Simulation summary

Compound & Case & Functional & Remark & Total electron ionization cross section at 70 eV [Å²] & Total electron ionization cross section at 100 eV [Å²] & Total electron ionization cross section at 200 eV [Å²] & Total electron ionization cross section at 500 eV [Å²] & Total electron ionization cross section at 1000 eV [Å²] \\
\hline
gaseous Mo(O)MeCl & name: chloro(methyl)oxomolybdenum & binary-encounter-Bethe (BEB) theory on Hartree-Fock orbitals with an ωB97M-V threshold & not checked against measurements; Hartree-Fock's electronic state may differ from DFT's & 11.3 & 11.1 & 9.03 & 5.39 & 3.29 \\
gaseous RhH(PF3)4 & name: hydridotetrakis(trifluorophosphine)rhodium & binary-encounter-Bethe (BEB) theory on Hartree-Fock orbitals with an ωB97M-V threshold & not checked against measurements; Hartree-Fock's electronic state may differ from DFT's & 22.3 & 23.9 & 21.9 & 14.5 & 9.21 \\
gaseous BMe2(NEtMe) & name: (ethylmethylamino)dimethylborane & binary-encounter-Bethe (BEB) theory on Hartree-Fock orbitals with an ωB97M-V threshold & not checked against measurements & 17.9 & 17.4 & 13.8 & 8.09 & 4.90 \\
gaseous CoCl(NH2) & name: amidochlorocobalt & binary-encounter-Bethe (BEB) theory on Hartree-Fock orbitals with an ωB97M-V threshold & not checked against measurements; Hartree-Fock's electronic state may differ from DFT's & 8.60 & 8.51 & 7.07 & 4.40 & 2.76 \\